Computed values

Calculations on the gas-phase reaction cymene → cyclo[C(CH3)CHCHC(CHCH3)CHCH] + CH3 (cymene: p-cymene) with optB88-vdW//PBE0-D3(BJ) yield a reaction enthalpy at 298 K of 296.7 kJ/mol.
With PBEsol, we obtain for the band of the rock of SbH2 bonded to Si (one mode per cell) at the reacting site after the step SbH3(g) → SbH2* + H* (at two bonded surface atoms (bare Si and bare Si)) on otherwise H-terminated Si(110) (1.3 nm² supercell) (remark: not checked against measurements; the product may have lower forms) an infrared intensity (per cell, field normal to the surface) of 0.8 km/mol.
Calculations on one added water molecule (whole or as two hydroxyls) in amorphous In-Ga oxide (In:Ga = 1:2) (at a site beside a void where it rests at charge 0 as two hydroxyls, with O bonded to Ga at 1.97 Å, In at 2.20 Å, In at 2.64 Å, and O bonded to Ga at 1.90 Å, Ga at 1.97 Å) with DD-PBE0 (remark: a learned potential made the glass; not checked against measurements, and a related check on crystals missed; one site in one model) yield an energy as two hydroxyls less that as the whole molecule of -1.23 eV.
Calculations on the band of the antisymmetric deformation of CH3 bonded to N (mixed with the umbrella of CH3 bonded to N; 8 modes per cell) at the reacting site after the step N-H* + SiMe2(NMe2)2 → N-SiMe(NMe2)2* + CH4 on β-Si3N4(0001) with NH2 and NH coverages of 6.0 and 6.0 nm⁻² (1.5 nm² supercell) with r²SCAN+rVV10 (remark: not checked against measurements; the product may have lower forms) yield an infrared intensity (per cell, field normal to the surface) of 34 km/mol.
Calculations on the gas-phase reaction Hf(CH2tBu)(NMe2)3 → Hf(NMe2)3 + CH2tBu with PBE0-D3(BJ) yield a Hf-C distance to the leaving ligand in the reactant of 2.251 Å, a total Wiberg-Mayer bond order to the leaving ligand of 0.77, a relaxed force constant of the bond that breaks of 166 N/m, a Bader charge on the leaving ligand in the reactant of -0.60 e and an electronic dissociation energy to unrelaxed fragments of 365 kJ/mol.
With r²SCAN+rVV10, we obtain for P21/c ZrO2 with 12.5% of the cations replaced by Ga, charge-balanced by O vacancies at 3.12% site concentration (epitaxial constraint: polar phase (111), biaxial strain -2%, orientation of lowest energy for this phase, 1 SQS, Zr28Ga4O62) (remark: the monoclinic phase is strongly distorted) a mean Born effective charge of Ga of 3.43 e, a mean Born effective charge of Zr of 5.26 e and a mean Born effective charge of O of -2.60 e.
With PBEsol ΔSCF on r²SCAN+rVV10 geometries, we obtain for a C atom (bonded to H and 2 O) of intact adsorbed HCOOH on amorphous InGaZnO4 with 6.9 OH per nm² (coverage 0.86 per nm²) (remark: its lab check passed, but had no case like this; one small patch, and a learned potential made the glass; the surface is metastable, as it has a lower form; less sure, as electrons probably drifted into a level that the hole pulls down) a core-level C 1s binding energy (from the vacuum level of the adsorbate-free surface, calibrated to one measured line) of 293.69 eV.
With r²SCAN+rVV10, we obtain for the reaction [C6H4N3]* + Ru(tmm)(CO)3 → [C6H4N3]Ru(tmm)(CO)2* + CO (Ru(tmm)(CO)3 = tricarbonyl(trimethylenemethane)ruthenium) at a full inhibitor layer of benzotriazole (bound by benzotriazole + OH* → C6H4N3* + H2O; 2.1 per nm²), less one molecule per cell, on a-SiO2 slab with 4.1 surface OH per nm² (1.45 nm² surface unit cell) (remark: not checked against measurements; a lower path may exist; an unconfirmed saddle; one patch of a glass that a learned potential made; the reference layer relaxed to a lower form; the slab has a lower form) a transition-state energy (relative to the separated reactants) of 1.41 eV and an activation barrier (from the adsorbed state) of 2.15 eV.
With r2SCAN, we obtain for an O atom (bonded to 2 In, 1 Ga and 1 Zn; 3.07 Å from the defect) at an O vacancy holding two H (charge +2; as one H on metal and a hydroxyl; the missing O was bonded to 3 In; nearest metals In at 2.1 Å, In at 2.5 Å, Zn at 2.8 Å, In at 2.9 Å and Zn at 3.4 Å) in amorphous In-Ga-Zn oxide (In:Ga:Zn = 4:2:3) (remark: such values missed their lab check; a learned potential made the glass) a quadrupole coupling C_Q of ¹⁷O of 2.70 MHz and a field-gradient asymmetry η of 0.51.
With r²SCAN+rVV10, we obtain for the reaction PH2* → PH* + H* (decomposition of an adsorbed fragment; the group's H moves to a surface Si atom that is two bonds from its site, and its P atom bonds to a surface Ge atom that is two bonds from its site) at the two atoms of one dimer (Si-PH2 and Si-H) on otherwise clean Si0.5Ge0.5(001)-(2×1) coherently strained to Si (−2.0% strain) (surface cell area 2.36 nm²) (remark: this method missed its lab check on barriers; a state with two lone dangling bonds may have a lower, spin-polarized form; one random arrangement of the alloy; the reference surface relaxed to a lower form) an activation barrier of 0.89 eV and a reverse barrier of 0.81 eV.
Calculations on an In atom (neighbours O at 2.06, 2.08 and 2.23 Å; nearest metal In at 3.13 Å; 1.88 Å from the defect) with the most spin in its sphere at an O vacancy (charge +1; the missing O was bonded to 3 In; nearest metals In at 1.9 Å, In at 2.1 Å, In at 2.7 Å, Zn at 3.0 Å and Zn at 3.3 Å) in amorphous In-Zn oxide (In:Zn = 1:1) with HSE06 on r²SCAN geometries (remark: not checked against measurements; a learned potential made the glass; this method's Ga and In couplings were 30 to 70% too small in two measured radicals; the isotropic part lacks core polarization; this form is never the stable one in HSE06) yield an isotropic ¹¹⁵In hyperfine coupling of 2161 MHz, a principal ¹¹⁵In hyperfine value (smallest in size) of 2075 MHz, a principal ¹¹⁵In hyperfine value (middle in size) of 2084 MHz and a principal ¹¹⁵In hyperfine value (largest in size) of 2324 MHz.
With rev-vdW-DF2, we obtain for the H-transfer step from adsorbed OOH to the Cu(111) surface, OOH* → O2* + H* (remark: this method missed its lab check) an activation barrier from the adsorbed reactant of 1.25 eV.
Calculations on the H-transfer step from adsorbed CH3OH to the Ru(0001) surface, CH3OH* → CH3O* + H* with harmonic transition-state theory on optB88-vdW//rev-vdW-DF2 (remark: the same calculation in rev-vdW-DF2 missed its lab check on barriers) yield a log10 of the forward rate constant in s⁻¹ (200 °C) of 6.6, a log10 of the forward rate constant in s⁻¹ (300 °C) of 7.7, a log10 of the forward rate constant in s⁻¹ (400 °C) of 8.5, a log10 of the backward rate constant in s⁻¹ (300 °C, per site at unit coverages) of 1.8 and a log10 of the reaction probability per collision from the gas (300 °C) of -1.9.
Calculations on HF-induced splitting of Ge(OH)3-OGe(OH)3 (GeO2 model cluster) at its Ge–O bond with H3O⁺ as co-reactant under aqueous conditions (explicit solvation by 3 extra waters, 1 molar etchant in preassociated form, associative channel) with ωB97M-V/SMD//B3LYP-D4 (remark: this method missed its lab check) yield an electronic energy of the reactant complex relative to the separated reactants of -63.0 kJ/mol, an electronic energy of the first transition state relative to the separated reactants (Ge-F forms) of -54.7 kJ/mol, an electronic energy of the first intermediate relative to the separated reactants (adduct) of -74.8 kJ/mol, an electronic energy of the second transition state relative to the separated reactants (H transfer) of -71.5 kJ/mol, an electronic energy of the second intermediate relative to the separated reactants (adduct) of -83.3 kJ/mol and an electronic energy of the third transition state relative to the separated reactants (Ge-O breaks) of -70.1 kJ/mol.
Calculations on the H-transfer step from adsorbed CH3CCH to the Mo(110) surface, CH3CCH* → CH2CCH* + H* with harmonic transition-state theory on r²SCAN+rVV10//rev-vdW-DF2 (remark: the same calculation in rev-vdW-DF2 missed its lab check on barriers) yield a log10 of the forward rate constant in s⁻¹ (200 °C) of 6.8, a log10 of the forward rate constant in s⁻¹ (300 °C) of 7.9, a log10 of the forward rate constant in s⁻¹ (400 °C) of 8.7, a log10 of the backward rate constant in s⁻¹ (300 °C, per site at unit coverages) of 7.8 and a log10 of the reaction probability per collision from the gas (300 °C) of 0.0.
With binary-encounter-Bethe (BEB) theory on Hartree-Fock orbitals with an ωB97M-V threshold, we obtain for gaseous GaMe2(acac) (name: (acetylacetonato)dimethylgallium) (remark: not checked against measurements) an electron-impact ionization rate coefficient (Maxwellian electrons, kT = 2 eV) of 4.8e-16 m³/s, an electron-impact ionization rate coefficient (Maxwellian electrons, kT = 3 eV) of 3.7e-15 m³/s, an electron-impact ionization rate coefficient (Maxwellian electrons, kT = 5 eV) of 2.5e-14 m³/s and an electron-impact ionization rate coefficient (Maxwellian electrons, kT = 10 eV) of 1.4e-13 m³/s.